Computed values

Task: estimate the DFT (r2SCAN) result for Be3Hg3SeTe5 in P3m1.
Answer: K_0 49 GPa

Q: What does PET-OMat-S (machine-learned potential) give for orthorhombic PrBiSe₃ in Cmcm?
A: The K_0 is 58 GPa.

Task: estimate the PET-OMat-S (machine-learned potential) result for cubic CoFeAs in F4̄3m (remark: doubtful: the cell is unstable against strain in DFT).
Answer: K_0 143 GPa

Q: What does EAM (force field) give for triclinic AlCo₂Cu₄ in P1?
A: The K_0 is 90 GPa.

Task: estimate the MACE-MPA-0 (machine-learned potential) result for tetragonal LaReIn₅ in P4/mmm.
Answer: K_0 65 GPa

Task: estimate the PET-OMat-S (machine-learned potential) result for tetragonal RuCrIr₆ in P4/mmm (remark: not the ground state).
Answer: K_0 318 GPa

Task: estimate the WC result for tetragonal CdTiGa₂ in P4/mmm.
Answer: K_0 106 GPa

Task: estimate the MACE-MPA-0 (machine-learned potential) result for orthorhombic Rh₆ZnPt in Cmmm.
Answer: K_0 246 GPa